First-principles data

Within r²SCAN, the Co_Ni defect (8-fold site) in Hf2IrNi3Si4 (P-4m2) (1 out of 12) is found to have a unit-cell parameter a of 3.741 Å, a length of lattice vector c of 9.821 Å, an average distance from the dopant site to its 8 nearest neighbors of 2.486 Å and a per-atom volume change ΔV/V0 of -0.043 %.

Within PBEsol, the Al_Co defect in full-Heusler Co2FeSi (1 out of 16) is found to have a unit-cell parameter a of 5.570 Å, an average distance from the dopant site to its 8 nearest neighbors of 2.486 Å and a per-atom volume change ΔV/V0 of 1.069 %.

The Fe_Al defect (site 2 of 3) in ordered In0.625Al0.375As (Cm) (1 out of 6) was studied in r²SCAN, where its unit-cell parameter a equals 27.48 Å, its lattice constant b equals 4.203 Å, its length of lattice vector c equals 7.279 Å, its average distance from the dopant site to its 4 nearest neighbors equals 2.459 Å and its per-atom volume change ΔV/V0 equals -0.111 %.

Within r²SCAN, Sr6SiSn2 (P31m) is found to have a unit-cell parameter a of 8.734 Å and a length of lattice vector c of 5.010 Å.

The Ti_Zn defect in 2H-zinc sulfide (1 out of 18) was studied in HSE06, where its unit-cell parameter a equals 3.850 Å, its length of lattice vector c equals 6.296 Å, its average distance from the dopant site to its 4 nearest neighbors equals 2.460 Å and its per-atom volume change ΔV/V0 equals 1.101 %.

The Mg_Ag defect in Ag2Al9Ti (P4/mmm) (1 out of 8) was studied in r²SCAN, where its unit-cell parameter a equals 3.975 Å, its length of lattice vector c equals 12.34 Å, its average distance from the dopant site to its 12 nearest neighbors equals 2.868 Å and its per-atom volume change ΔV/V0 equals 0.282 %.

The Zn_Pd defect in Co3Ni3Pd (R3) (1 out of 4) was studied in r²SCAN, where its unit-cell parameter a equals 6.642 Å, its length of lattice vector c equals 6.158 Å, its average distance from the dopant site to its 12 nearest neighbors equals 2.520 Å and its per-atom volume change ΔV/V0 equals -0.853 %.

Ca substituting for Sr in Sr2FeAuO6 (R-3) (1 in 6) was studied in r²SCAN (remark: not the ground state), where its unit-cell parameter a equals 5.613 Å, its length of lattice vector c equals 13.40 Å, its average distance from the dopant site to its 9 nearest neighbors equals 2.616 Å and its per-atom volume change ΔV/V0 equals -0.955 %.